DFT results

Within r²SCAN, an interstitial He atom (He_i) in lanthanum zirconate pyrochlore is found to have a binding energy of a single interstitial He atom of -0.90 eV, a relaxation volume Ω_rel of an interstitial helium atom of 2.6 Å³ and a net cell magnetic moment change ΔM for one added He atom of 0.00 μ_B. An interstitial He atom (He_i) in Sc2Hf6N9 in P-31m was studied in r²SCAN, where its binding energy of a single interstitial He atom equals -0.68 eV, its relaxation volume Ω_rel of an interstitial helium atom equals 1.9 Å³ and its net cell magnetic moment change ΔM for one added He atom equals 0.00 μ_B. Within r²SCAN, an interstitial He atom (He_i) in Zr3NbO in Pm-3m is found to have a binding energy of a single interstitial He atom of -2.79 eV, a relaxation volume Ω_rel of an interstitial helium atom of 4.4 Å³ and a net cell magnetic moment change ΔM for one added He atom of 0.00 μ_B. Within r²SCAN, an interstitial He atom (He_i) in TiO (titanium monoxide) in R-3 is found to have a binding energy of a single interstitial He atom of -0.82 eV, a relaxation volume Ω_rel of an interstitial helium atom of 3.2 Å³ and a net cell magnetic moment change ΔM for one added He atom of 0.00 μ_B.